r2SCAN+U gives TiPt2O6 (Pnnm, orthorhombic) a r2SCAN+U phonon thermal conductivity in the a direction at 300 K from Boltzmann transport theory of 13.60 W/m·K, a b-axis κL at 300 K from the phonon BTE with r2SCAN+U of 16.95 W/m·K, a lattice thermal conductivity along the c axis at 300 K (BTE, r2SCAN+U) of 41.09 W/m·K, a lattice thermal conductivity along the most conductive direction at 300 K (BTE, r2SCAN+U) of 41.09 W/m·K, a phonon mean free path at 50% cumulative lattice thermal conductivity at 300 K (BTE, r2SCAN+U) of 70.0 nm and a r2SCAN+U BTE mean phonon thermal conductivity at 300 K neglecting phonon-isotope scattering of 24.05 W/m·K.

r2SCAN+rVV10 predicts that PbHfCl6 (C2/c) has a ρ_calc of 4.58 g/cm³, a formation energy ΔEcp relative to the most competing phases of 26 meV per atom and a crystal binding energy relative to isolated atoms of 4.07 eV per atom.

r2SCAN gives In4AsSe (P-3m1, trigonal) (spin-orbit: if heavy) an electrical resistivity due to phonon scattering at 300 K in the direction of highest conductivity (r²SCAN plus any spin-orbit coupling correction) of 23.06 μΩ-cm, a ρ_max/ρ_min over directions (r2SCAN, SOC-corrected where applicable) of 1.68, an electrical resistivity due to phonon scattering at 77 K in the Ziman approximation, using r2SCAN with any correction for spin-orbit interaction of 5.48 μΩ-cm, a temperature coefficient of the phonon-limited resistivity at 300 K (r2SCAN, with any spin-orbit correction) of 0.345 % per K, a τ_Drude (300 K, r2SCAN, SOC-corrected where applicable) of 8.8 fs and an unscreened free-carrier plasma energy (r2SCAN meta-GGA, any SOC correction included) of 4.58 eV.

BSE on r2SCAN gives CuCON2BF4 (Cm, monoclinic) an O K-edge linear dichroism of 11.29 Mb and an energy of the first O K-edge peak below the conduction band minimum (BSE) of 6.4 eV.

r2SCAN+rVV10, from the elastic constants predicts that zincblende magnesium sulfide has a polycrystalline longitudinal sound velocity of 6.53 km/s, a S-wave velocity VS of the polycrystalline aggregate of 3.15 km/s and a Debye characteristic temperature from elastic data of 367 K.

Boltzmann equation in the hybrid HSE06 predicts that ZrMgN2 (I41/amd, tetragonal) has a relative coherence contribution to the lattice thermal conductivity at 300 K (BTE, HSE06) of 3.59 %, a max-to-min anisotropy ratio of the phonon thermal conductivity at 300 K from HSE06 BTE calculations of 1.21, a lattice thermal conductivity along the least conductive direction at 300 K (BTE, HSE06) of 11.10 W/m·K, an average fractional linewidth Γ/ω at T = 300 K from the HSE06 phonon BTE of 1.72 %, an average κL at 300 K (HSE06, BTE) of 12.69 W/m·K and a directionally averaged HSE06 κL at 300 K with 20 nm grains of 4.5 W/m·K.

r2SCAN+rVV10 predicts that Bi2CdPt2Lu (I-42d, tetragonal) has a B0 of 103 GPa.

HSE06 predicts that LuB3O6 (P63/mmc, hexagonal) has a static k value of 5.

Boltzmann equation in PET-MAD, on a structure that the potential relaxed and DFT didn't predicts that calcium oxide (P-6m2, hexagonal) (temperature: 300) has an isotropic average of the lattice thermal conductivity κl at 300 K from MLP-based BTE calculations of 11.31 W/m·K, a lattice thermal conductivity along the most conductive direction at 300 K from the Boltzmann transport equation with a machine-learned potential of 12.77 W/m·K, a lattice thermal conductivity along the least conductive direction at 300 K (BTE, machine-learned potential) of 8.38 W/m·K, a lattice thermal conductivity anisotropy ratio κ_max/κ_min at 300 K (BTE, machine-learned potential) of 1.52, a κL,avg (300 K, isotopically pure, BTE, MLIP) of 11.58 W/m·K and an avg. phonon linewidth/frequency (300 K, BTE, ML potential) of 1.81 %. Experimentally, CaO (Fm-3m) has a thermal conductivity of 14 W/(m K) (ceramic, pore-free).

r2SCAN+rVV10 predicts that Ir7SnCuBi4Se11 (R3, rhombohedral) (temperature: 300) has a κL along c at 300 K (r2SCAN-BTE) of 0.76 W/m·K.

Boltzmann equation in PET-OMat, on a structure that the potential relaxed and DFT didn't gives Be4YbCaAs4 (P-3m1, trigonal) (temperature: 300, grain: 50) an isotropic average of the lattice thermal conductivity κl at 300 K from MLP-based BTE calculations of 9.07 W/m·K, a lattice thermal conductivity along the most conductive direction at 300 K from the Boltzmann transport equation with a machine-learned potential of 12.12 W/m·K, a lattice thermal conductivity along the least conductive direction at 300 K (BTE, machine-learned potential) of 2.96 W/m·K, a lattice thermal conductivity anisotropy ratio κ_max/κ_min at 300 K (BTE, machine-learned potential) of 4.10, a κL,avg (300 K, isotopically pure, BTE, MLIP) of 9.13 W/m·K and an avg. phonon linewidth/frequency (300 K, BTE, ML potential) of 0.79 %.

PBEsol gives Mo6B5 (Amm2) a formation energy from the elements of -0.5 eV per atom.

r2SCAN+rVV10 predicts that a SnIn20Zn3O32(100) slab (P-43m, cubic) has a surface energy σ of 0.9 J m⁻².

r2SCANh predicts that PaInO3 (R3m, rhombohedral) (ISPIN = 1) has a calculated minimum direct energy gap of 2.92 eV and a ρ_calc of 7.92 g/cm³.

r2SCAN gives the (110) surface of Rh2Zr2O7 (Fd-3m) (remark: may be polar) a surface energy σ of 1.6 J m⁻².

r2SCAN predicts that PbNiTh (P63mc, hexagonal) has a B0 of 96 GPa.

r2SCAN gives ZrHfScN3 (I4mm, tetragonal) a ρ_calc of 8.47 g/cm³, a formation energy ΔEcp relative to the most competing phases of 19 meV per atom, a crystal binding energy relative to isolated atoms of 7.12 eV per atom and a DOS at the Fermi level of 0.23 per eV per atom.

HSE06 gives Al5Tl4CsGe5O20 (P-4, tetragonal) an ε∞ of 2.66, a frequency of the lowest Γ-point optical mode of 17 cm^-1 and a max. Gamma-point phonon frequency (incl. LO/TO splitting) of 974 cm^-1.

rev-vdW-DF2 gives FeOCl-type titanium nitride iodide a net magnetization of 0.0 μB/atom.

HSE06+D3 predicts that CdAgRbTe2 (Pnma, orthorhombic) has a formation energy from the elements of -0.7 eV per atom.

the Bethe-Salpeter equation (on r2SCAN's bands) predicts that CsBiSb (Fmmm) has an Eb^BSE (lowest singlet exciton) of 0.422 eV, an offset above S1 of the lowest singlet exciton that is not optically dark of 257 meV and an exciton singlet–triplet splitting of 554.1 meV.

r2SCAN+rVV10 predicts that AlGaAgNaO4 (P21, monoclinic) has a calculated band gap Eg of 1.7 eV.

r2SCAN gives Ir2PtLaO6 (Cmmm, orthorhombic) a ρ_calc of 10.86 g/cm³, a crystal binding energy relative to isolated atoms of 5.55 eV per atom and a DOS at the Fermi level of 0.313 per eV per atom.

r2SCAN gives InCaF3 (R-3c, rhombohedral) a ρ_calc of 4.07 g/cm³ and a crystal binding energy relative to isolated atoms of 4.58 eV per atom.

r2SCAN predicts that CaLi2N (P3m1, trigonal) has a shear modulus G of 14 GPa and a Young's modulus of 37 GPa.

r2SCAN predicts that the (012) surface of Au2Be (Pnnm) has a work function of 4.9 eV.

r2SCAN predicts that NiSrH3 (Cmcm, orthorhombic) has a volume of 12 Å³/atom.

r2SCAN, Reuss's bound at 300 K predicts that MgAl2S4 (Cmcm) has a bulk modulus in the Reuss approximation at T = 300 K from the r2SCAN meta-GGA of 28.9 GPa.

r2SCAN+rVV10 gives 2H-WTe2 (P63/mmc) a shear modulus G of 32 GPa and a Young's modulus of 77 GPa. Experiment gives WTe2 (Pmn21) a Young's modulus of 149.1 GPa (monolayer).

r2SCAN predicts that a Tm5As2S4(211) slab (P2/m, monoclinic) has a work function of 3.4 eV.

r2SCAN gives an ordered Cd0.5Zn0.5Sb0.5As0.5(010) slab (Pca21, orthorhombic) a surface energy σ of 0.4 J m⁻².

AMSET without the carriers' screening of phonons (r2SCAN's bands fitted to HSE06's, with spin-orbit coupling) gives ordered Hg0.125Cd0.875S2 (R-3, rhombohedral) (temperature: 900, bands: hse06, carriers: electrons, doping: 19) a μe (AMSET, 900 K) of 2 cm² V⁻¹ s⁻¹, an electron drift mobility along the second-best axis at T = 900 K from AMSET of 2 cm² V⁻¹ s⁻¹, a Fröhlich scattering fraction for electrons in the impurity-free crystal at 900 K of 91 %, an intrinsic electron–polar-phonon scattering rate at 900 K of 557.7 per ps, a μe (n = 10¹⁹ cm⁻³, 900 K, AMSET) of 2 cm² V⁻¹ s⁻¹ and an electrical conductivity at an electron concentration of 10¹⁹ cm⁻³ and 900 K (AMSET) of 3 S/cm.